Simulation summary

nickel disilicide (Fm-3m), La replacing Si (La(Si)), rich limits set by the pure elements or spontaneous vacancies, ignoring other compounds by PBEsol on r²SCAN geometries (remark: not checked against measurements) -> dissolution energy of La from bulk La (Ni-rich) 2.31 eV, dissolution energy of La from bulk La (Si-rich) 2.99 eV
a-Nb2O5, one N2 molecule, at one cell's lowest site, centred 2.77 Å from the nearest atom of the undisturbed glass, closest contact N to O 2.78 Å by PBE0-D3(BJ) on r²SCAN+rVV10 geometries (remark: not checked against measurements; a learned potential made the glass) -> binding energy of the dissolved species in the host (free gas as zero, negative if bound) -0.20 eV
rhodium aluminide (Pm-3m), Os replacing Al (Os(Al)), rich limits set by the pure elements or spontaneous vacancies, ignoring other compounds by r²SCAN (remark: not checked against measurements) -> dissolution energy of Os from bulk Os (Rh-rich) 2.46 eV, dissolution energy of Os from bulk Os (Al-rich) 4.25 eV
TiCo (Pm-3m), interstitial C (C(i)), most stable site, C next to 2 Co and 4 Ti, C taken from diamond by r²SCAN+rVV10 on rescaled r²SCAN geometries (remark: not checked against measurements; run without spin, though r2SCAN and PBEsol would make the crystal ferromagnetic) -> solution energy without ZPE correction -1.16 eV
interstitial Co in amorphous Al2SiO5, charge +1, Fermi level at mid-gap, mean over cells' lowest sites by r²SCAN+rVV10 on r²SCAN geometries (remark: not checked against measurements; a learned potential made the glass) -> solution energy relative to bulk Co 1.48 eV, dissolution energy with respect to a free Co atom -3.41 eV
Al3Ni2 (P-3m1), In replacing Al (In(Al)), the lowest of the inequivalent sites by optB86b-vdW on r²SCAN geometries (remark: not checked against measurements) -> dissolution energy of In with elemental bulk In and Al as reference states 1.03 eV
Ti2N (P42/mnm), La on Ti's site, rich limits set by the pure elements or spontaneous vacancies, ignoring other compounds by optB86b-vdW on r²SCAN geometries (remark: not checked against measurements) -> dissolution energy of La from bulk La (Ti-rich) 4.12 eV, dissolution energy of La from bulk La (N-rich) 1.94 eV
AlTiN2 (I4_1/amd), Bi replacing Ti (Bi(Ti)), an ordered alloy by r²SCAN (remark: not checked against measurements) -> dissolution energy of Bi with elemental bulk Bi and Ti as reference states 10.27 eV
tungsten disilicide (I4/mmm), interstitial vanadium by PBEsol on r²SCAN geometries (remark: not checked against measurements; may not be converged with the cell's size) -> solution energy of V relative to bulk V 6.57 eV
W2C (P-31m), Be on C's site, the lowest of the inequivalent sites, rich limits set by the pure elements or spontaneous vacancies, ignoring other compounds by r²SCAN (remark: not checked against measurements) -> dissolution energy of Be from bulk Be (W-rich) 1.53 eV, dissolution energy of Be from bulk Be (C-rich) 1.61 eV
interstitial Nb in amorphous Ni55W45, relaxed from the largest voids, mean over sites by PBEsol on r²SCAN geometries (remark: not checked against measurements; a learned potential made the glass) -> solution energy relative to bulk Nb 0.01 eV
palladium silicide (P-62m), Al replacing Si (Al(Si)), the lowest of the inequivalent sites by PBEsol on r²SCAN geometries (remark: not checked against measurements) -> dissolution energy of Al with elemental bulk Al and Si as reference states -0.22 eV
TaB2 (P6/mmm), O trapped at a vacancy of B, O next to 1 B, including the vacancy's formation, O taken from H2O with release of H2, removed B referred to the pure element by RPBE on rescaled r²SCAN geometries (remark: not checked against measurements; the real crystal is probably full of vacancies, unlike this ideal one) -> solution energy without ZPE correction 3.15 eV, heat of solution with the ZPE correction calculated in r2SCAN 2.96 eV
an extra W atom in amorphous SiOₓ with x = 1.5, charge +2, Fermi level at mid-gap, mean over cells' lowest sites by DD-PBE0 on r²SCAN geometries (remark: not checked against measurements; the glass is a bond-switching model; the glass settled further in some cells) -> dissolution energy with respect to a free W atom -0.39 eV
interstitial Mo in amorphous Ga2O3, charge +5, Fermi level at mid-gap, mean over cells' lowest sites by HSE06 on r²SCAN geometries (remark: not checked against measurements; a learned potential made the glass; charge or spin leaves the guest in some cells; an electronic state is unsure; this method may prefer other sites) -> dissolution energy with respect to a free Mo atom -8.75 eV
rhodium silicide (Pnma), interstitial Al (Al(i)) by r²SCAN (remark: not checked against measurements; it pushes an atom of Si off its site) -> solution energy of Al relative to bulk Al 1.86 eV
hafnium (P6_3/mmc), interstitial Be (Be(i)) by RPBE on r²SCAN geometries (remark: not checked against measurements) -> solution energy of Be relative to bulk Be 1.66 eV
a-GeSe, one He atom, at one cell's lowest site, centred 2.89 Å from the nearest atom of the undisturbed glass, closest contact He to Se 2.93 Å by rev-vdW-DF2 on r²SCAN+rVV10 geometries (remark: not checked against measurements; a learned potential made the glass) -> binding energy of the dissolved species in the host (free gas as zero, negative if bound) 0.09 eV
Ta4N5 (I4/m), interstitial Hf (Hf(i)) by RPBE on r²SCAN geometries (remark: not checked against measurements; it pushes an atom of Ta off its site) -> solution energy of Hf relative to bulk Hf -0.38 eV
interstitial Mo in amorphous Hf2Si2O5N2, charge +1, Fermi level at mid-gap, mean over cells' lowest sites by PBEsol on r²SCAN geometries (remark: not checked against measurements; a learned potential made the glass; this method may prefer other sites) -> solution energy relative to bulk Mo 2.95 eV, dissolution energy with respect to a free Mo atom -4.17 eV
hafnium carbide (Fm-3m), Li replacing Hf (Li(Hf)), rich limits set by the pure elements or spontaneous vacancies, ignoring other compounds by r²SCAN (remark: not checked against measurements) -> dissolution energy of Li from bulk Li (Hf-rich) 5.47 eV, dissolution energy of Li from bulk Li (C-rich) 4.02 eV
dimolybdenum carbide (Pbcn), Nb replacing Mo (Nb(Mo)) by r²SCAN (remark: not checked against measurements) -> dissolution energy of Nb with elemental bulk Nb and Mo as reference states -0.80 eV
titanium trialuminide (I4/mmm), interstitial I (I(i)), most stable site, I takes a site of Al and pushes that atom out, I next to 4 Ti and 8 Al, host Al displaced off the lattice sites, I taken from HI with release of H2 by RPBE on rescaled r²SCAN geometries (remark: not checked against measurements; the lowest interstitial has a host atom off its site, which may take a high barrier to reach; a lower, broken-up form of the interstitial isn't counted) -> solution energy without ZPE correction 5.21 eV, heat of solution with the ZPE correction calculated in r2SCAN 5.23 eV
interstitial Zn in amorphous Ru70Ta30, relaxed from the largest voids, mean over sites by PBEsol on r²SCAN geometries (remark: not checked against measurements; a learned potential made the glass) -> solution energy relative to bulk Zn 0.09 eV
an extra Co atom in amorphous SiO2 of ordinary density, built by bond switching, charge +3, Fermi level at mid-gap, mean over cells' lowest sites by DD-PBE0 on r²SCAN geometries (remark: not checked against measurements; the glass is a bond-switching model; charge or spin leaves the guest in some cells) -> dissolution energy with respect to a free Co atom 3.76 eV
IrO2 (P42/mnm), P trapped at a vacancy of Ir, P next to 6 O, including the vacancy's formation, P taken from P2 gas, removed Ir referred to the pure element by r²SCAN+rVV10 on rescaled r²SCAN geometries (remark: not checked against measurements) -> solution energy without ZPE correction -3.20 eV, heat of solution with the ZPE correction calculated in r2SCAN -3.15 eV
Al (aluminum) (Fm-3m, no. 225), substitutional Bi by PBEsol on r²SCAN geometries (remark: not checked against measurements) -> solution energy of Bi relative to bulk Bi 1.65 eV
a-Ga2O3, one N2 molecule, at one cell's lowest site, centred 2.36 Å from the nearest atom of the undisturbed glass, closest contact N to O 2.37 Å by r²SCAN on r²SCAN+rVV10 geometries (remark: not checked against measurements; a learned potential made the glass) -> binding energy of the dissolved species in the host (free gas as zero, negative if bound) 1.15 eV
NbAl3 (I4/mmm), N trapped at a vacancy of Nb, N next to 5 Al, including the vacancy's formation, N taken from NH3 with release of H2, removed Nb referred to the pure element by RPBE on rescaled r²SCAN geometries (remark: not checked against measurements) -> solution energy without ZPE correction 3.05 eV, heat of solution with the ZPE correction calculated in r2SCAN 2.63 eV
AlTa2C (P6_3/mmc), bound F–vacancy pair, with the vacancy on the C site,, F next to 3 Ta and 3 Al, including the vacancy's formation, F taken from F2 gas, removed C referred to the pure element by RPBE on rescaled r²SCAN geometries (remark: not checked against measurements; a site further from the vacancy may bind it more) -> solution energy without ZPE correction 1.16 eV, heat of solution with the ZPE correction calculated in r2SCAN 1.20 eV
cobalt (P6_3/mmc), F bound to a monovacancy, ferromagnetic, F next to 9 Co, including the vacancy's formation, F taken from F2 gas by RPBE (remark: not checked against measurements) -> solution energy without ZPE correction 0.74 eV, ZPE-corrected solution energy 0.74 eV
dinickel silicide (Pnma), Mn replacing Si (Mn(Si)) by RPBE on r²SCAN geometries (remark: not checked against measurements) -> dissolution energy of Mn with elemental bulk Mn and Si as reference states 1.24 eV